Compound; Theory; Remark; Result
CF3CHCHC(CF3)O on Al/Cu-terminated θ-CuAl2(101); rev-vdW-DF2; the surface itself rearranges; "zero-point energy change on adsorption 0.01 eV; net Bader charge on the adsorbate -1.65 e; work function change on adsorption (one adsorbate per 1.88 nm²) 0.41 eV; highest harmonic wavenumber of the adsorbate 3095 cm-1"
Zr(N(CH3)2)4 adsorbed on Al-terminated D023-ZrAl3(110); rev-vdW-DF2; -; "zero-point energy change on adsorption 0.15 eV; net Bader charge on the adsorbate -0.75 e; work function change on adsorption (one adsorbate per 2.45 nm²) -0.56 eV; highest harmonic wavenumber of the adsorbate 3012 cm-1"
CH3F on Ir(100); rev-vdW-DF2; -; "zero-point energy change on adsorption 0.02 eV; net Bader charge on the adsorbate -0.01 e; work function change on adsorption (one adsorbate per 1.19 nm²) -0.47 eV; highest harmonic wavenumber of the adsorbate 3049 cm-1"
Al(CH3)2F on Pt(111); rev-vdW-DF2; a bond is so stretched that an adsorbate may be little more than its pieces; "zero-point energy change on adsorption 0.07 eV; net Bader charge on the adsorbate 1.25 e; work function change on adsorption (one adsorbate per 1.29 nm²) -0.33 eV; highest harmonic wavenumber of the adsorbate 3020 cm-1"
AlH2(CH3) on Al-terminated NiAl(100); rev-vdW-DF2; -; "zero-point energy change on adsorption 0.07 eV; net Bader charge on the adsorbate -0.95 e; work function change on adsorption (one adsorbate per 1.0 nm²) 0.05 eV; highest harmonic wavenumber of the adsorbate 3018 cm-1"
adsorbed cyclo[C(CH2CH3)CH2CH2CH2CH] on the Al-terminated Ni2Al3(10-11) surface; rev-vdW-DF2; -; "zero-point energy change on adsorption -0.04 eV; net Bader charge on the adsorbate -1.42 e; work function change on adsorption (one adsorbate per 1.21 nm²) -0.03 eV; highest harmonic wavenumber of the adsorbate 3001 cm-1"
SiH3I* on ScSi(010) (Sc/Si termination, cell with c < a < b); rev-vdW-DF2; "a pose with a barely broken bond is lower; some starts fell apart, so it may be short-lived"; "zero-point energy change on adsorption -0.05 eV; net Bader charge on the adsorbate -1.17 e; work function change on adsorption (one adsorbate per 1.16 nm²) 0.79 eV; highest harmonic wavenumber of the adsorbate 2059 cm-1"
SiCl3I adsorbed on the Co/Si-terminated CoSi2(110) surface; rev-vdW-DF2; -; "zero-point energy change on adsorption 0.01 eV; net Bader charge on the adsorbate 0.04 e; work function change on adsorption (one adsorbate per 1.21 nm²) -0.45 eV; highest harmonic wavenumber of the adsorbate 581 cm-1"
CH3CHCH2 on Rh(100); rev-vdW-DF2; -; "zero-point energy change on adsorption -0.01 eV; net Bader charge on the adsorbate -0.08 e; work function change on adsorption (one adsorbate per 1.16 nm²) -0.51 eV; highest harmonic wavenumber of the adsorbate 3008 cm-1"